We ran r²SCAN on Sr3PtHfSnO9 [P21/c] and found that its E_form is -2.62 eV per atom.

When Pd6CsS2 [P-3, no. 147] is calculated with r²SCAN, the crystal density is 7.02 g/cm^3, the decomposition energy (negative if stable) is 109 meV atom⁻¹, the cohesive energy (E_coh) is 3.81 eV per atom and the total density of states (TDOS) at E_F is 0.89 per eV per atom.

When Ti4Al2Bi [P4/nmm] is calculated with r²SCAN, the net spin moment is 0.00 μB per atom.

We ran r²SCAN on CsBC8 [P63/mmc, no. 194] and found that its V/N is 15.3 Å³ per atom.

When the (311) surface of W2TiSc [Fm-3m, no. 225] is calculated with r²SCAN (remark: perhaps lowered by a distortion), the E_surf is 1.43 J m⁻².

We ran r2SCAN+rVV10 on AgHg(BF4)F6 [R-3] and found that its net spin moment is 0.00 μB per atom.

We ran r2SCAN+rVV10 on Rb3Al11O18 [P-3m1] and found that its V/N is 11.8 Å³ per atom.

When AuPt7Cu6Ca2O24 [P-1, no. 2] is calculated with r2SCAN+U, the E_form is -0.96 eV per atom.

When Te2O5 [P21] is calculated with r2SCAN+rVV10, the E_form is -1.09 eV per atom.

When Co5Si [P63/mmc, no. 194] is calculated with r²SCAN, the maximum local moment m_max is 1.90 Bohr magnetons, the magnetic polarization J is 1.38 T, the absolute spin polarisation at the Fermi level is 59 % and the energetic preference for ferromagnetism over the lowest-lying alternative ordering is 30 meV per magnetic atom.

We ran r²SCAN on MoLa2O6 [I41/acd, no. 142] and found that its separation between the self-trapped electron level and the bottom of the conduction band is 1.71 eV and its self-trapping energy E_ST for electrons is 0.80 eV.

When ZnCu7Hf4Si8 [P-42m, no. 111] is calculated with r²SCAN, the crystal density is 8.46 g/cm^3, the decomposition energy (negative if stable) is 79 meV atom⁻¹, the cohesive energy (E_coh) is 4.91 eV per atom and the total density of states (TDOS) at E_F is 0.31 per eV per atom.

We ran r²SCAN on Ti2CS2 [P-3m1, no. 164] and found that its bulk modulus B_0 is 48 GPa.

When the (112) surface of orthorhombic gadolinium orthoaluminate (against: SiC) is calculated with band alignment (HSE06, as a correction to r2SCAN) (remark: about 0.3 eV less on a face of like energy), the HSE06 valence band offset (hole barrier) from cubic SiC is 1.36 eV and the HSE06 barrier height min(Φ_e, Φ_h) from SiC (cubic) for the most stable surface orientation is 1.36 eV.

We ran r2SCAN+U on Ni5MnO6 [C2/m] and found that its modulus of elasticity in shear is 100 GPa and its E-modulus is 256 GPa.

When MgNa2Cl4 [Pbam, no. 55] is calculated with r2SCAN+rVV10, the net spin moment is 0.00 μB per atom.